formula, symmetry, system, functional, result
α-Ta5Si3, I4/mcm, "Fe substituting for Ta (site 3 of 3), 5% Fe", DFT-r2SCAN, electronic DOS in a window of about ±0.4 eV centered on the Fermi energy 0.341 states/eV per atom; spin polarisation of the electronic states near the Fermi level -1.91 %; net spin magnetic moment per cell 3.447 μ_B; largest local magnetic moment (spin contribution) 2.988 μ_B
Sc4BBr3Cl2, P-1, -, DFT-r2SCAN, electronic DOS in a window of about ±0.4 eV centered on the Fermi energy 0.377 states/eV per atom
Ag6InAu, Pmm2, -, DFT-PBEsol, electronic DOS in a window of about ±0.4 eV centered on the Fermi energy 0.278 states/eV per atom; ΔH_mix relative to Ag₃In (Pmmn) and Ag₃Au (Pmmn) -3.093 meV atom⁻¹
CaScIn6, P4/mmm, "neutral Ca interstitial, 32-atom cell", DFT-r2SCAN, electronic DOS in a window of about ±0.4 eV centered on the Fermi energy 0.458 states/eV per atom
Ru2Co3NiAl6, Pmmm, "Ge substituting for Al (next to 6 Al, 4 Co, 2 Ni and 2 Ru), 1 in 12", DFT-HSE06, electronic DOS in a window of about ±0.4 eV centered on the Fermi energy 0.205 states/eV per atom
CaPtP, P6̄m2, -, WC, electronic DOS in a window of about ±0.4 eV centered on the Fermi energy 0.418 states/eV per atom
Ti₂In₅, P4/mbm, "Ti-site Hf (Hf(Ti)), site fraction 1/8", r2SCAN+SOC, electronic DOS in a window of about ±0.4 eV centered on the Fermi energy 0.616 states/eV per atom
Sr₃Zn₂Sn₂, Immm, -, MS0, electronic DOS in a window of about ±0.4 eV centered on the Fermi energy 0.473 states/eV per atom